Compound, Symmetry, System, measured, Theory, Remark, Calculated E_g [eV]
PtK₂S₂, Cmc2₁, -, -, GW (G0W0 from PBE), -, 2.59
SiO2, C2, -0.75% uniaxial strain along [100], "unstrained SiO2 (amorphous, fused silica): band gap = 8.9 eV", DFT (PBEsol), -, 5.77
AlRuSr₂O₆, Fm-3m, +1% biaxial strain in the (001) plane, -, HSE12s, not the ground state, 2.33
Ga₃CuSr₂, P-6m2, -, -, MS-PBEl, -, 0.00
AlCuRhSc, F-43m, -, -, optB88-vdW, -, 0.00
Ga2AlPAs2, I-4m2, -, -, HSE06 hybrid DFT, -, 2.15
SnTi₂S₅Se, P3m1, -, -, HSE12s+SOC, -, 0.27
double perovskite TaLa₂NaO₆, -, -, -, rMS-RPBEl, -, 4.30